Simulation summary

ordered In0.6Al0.4As0.2Sb0.8 (#160), (0001)-plane biaxial strain: -1.5% / GGA-PBEsol (remark: without LO-TO splitting) / highest optical phonon frequency at Γ: 349 cm^-1
Mg2CdZnSe4 (R3m) / GGA-PBEsol (remark: without LO-TO splitting) / highest optical phonon frequency at Γ: 316 cm^-1
RuGe2 (Pnnm), on the lattice of PtGe2 / GGA-PBEsol / average DOS within approximately ±0.2 eV of the Fermi level: 0.137 states/eV per atom
MgBi4O8 (P-1), -1% biaxial strain in the (001) plane / r2SCAN+D3(BJ)-ATM / energy relative to the unstrained structure: 1.698 meV per atom / ⟨σ_∥⟩ (tension positive): -1.831 GPa
Li2CaMgBr5Cl (#1) / PET-MAD-S 1.6+D3(BJ) (machine-learned potential) / G_VRH: 15.10 GPa / aggregate Young's modulus Y (VRH): 38.51 GPa / highest Γ-point phonon frequency of the simulation cell: 296.9 cm^-1 / mixing enthalpy with respect to R3 Li2CaMgCl6 and R3 Li2CaMgBr6: 0.469 meV per atom / polycrystalline Poisson's ratio ν (Hill average): 0.276 / longitudinal sound velocity v_l (polycrystalline): 3.753 km/s
TiSiC2 (P-4m2) / PET-MAD-S 1.6 (machine-learned potential) (remark: without LO-TO splitting) / highest optical phonon frequency at Γ: 750 cm^-1
ordered CdSe0.25Te0.75 (#156) / GGA-PBEsol / lowest zone-center optical phonon frequency (negative if imaginary): 23.38 cm^-1 / κ_l,avg (300 K): 3.914 W m⁻¹ K⁻¹ / κ_lat ⊥ c at 300 K: 3.950 W m⁻¹ K⁻¹ / phonon thermal conductivity along the c-axis at 300 K: 3.841 W m⁻¹ K⁻¹ / κ_l,avg (300 K, no isotope scattering): 3.963 W m⁻¹ K⁻¹
LiZnSO4F (#15) / r2SCAN+D3(BJ)-ATM / E_form: -1.99 eV per atom